Calculated properties

With r2SCAN+U, we obtain for CrTcO4Cl (space group P-1) a computed minimum direct band gap of 0.66 eV.
Calculations on PbCdGe2Cl8 (space group P-1) with r2SCAN+rVV10 yield a computed minimum direct band gap of 3.33 eV and a computed Eg^SOC of 3.08 eV.
Calculations on Ag2Fr3F9 (space group P-3m1, No. 164) with HSE06 hybrid DFT yield a computed minimum direct band gap of 2.91 eV and a computed Eg^SOC of 2.89 eV.
With HSE06 hybrid DFT, we obtain for Li2CuScO4 (space group I-4m2) a computed minimum direct band gap of 1.85 eV.
With HSE06 hybrid DFT, we obtain for CsNbO9S2 (space group Pnma, No. 62) a computed minimum direct band gap of 4.60 eV and a computed Eg^SOC of 4.59 eV.
Calculations on BiK3Br6 (space group P21/c, No. 14) with r2SCAN+rVV10 yield a computed minimum direct band gap of 4.04 eV and a computed Eg^SOC of 2.91 eV.
With HSE06 hybrid DFT, we obtain for FeB2F8 (space group C2/m, No. 12) a computed minimum direct band gap of 4.40 eV.
Calculations on CsPO2N2H4 (space group P43212, No. 96) with HSE06 hybrid DFT yield a computed minimum direct band gap of 6.36 eV and a computed Eg^SOC of 6.36 eV.
With HSE06 hybrid DFT, we obtain for Ca2AlTaO6 (space group I4/m) a computed minimum direct band gap of 5.65 eV, a computed Eg^SOC of 5.52 eV and a computed minimum direct band gap with spin-orbit coupling of 5.56 eV.
With HSE06 hybrid DFT, we obtain for C6H14Cl2CuN6O4 (space group P21/c) a computed minimum direct band gap of 4.02 eV.
With HSE06 hybrid DFT, we obtain for collinsite (Ca2Mg(PO4)2·2H2O) a computed minimum direct band gap of 7.61 eV and a computed Eg^SOC of 7.48 eV.
With HSE06 hybrid DFT, we obtain for Bi2Ti4O11 (space group C2/m) a computed minimum direct band gap of 3.99 eV, a computed Eg^SOC of 3.37 eV and a computed minimum direct band gap with spin-orbit coupling of 3.96 eV. Experimentally, Bi2Ti4O11 (monoclinic, C2/c) has an optical gap of 3.24 eV (powder, UV-Vis diffuse reflectance).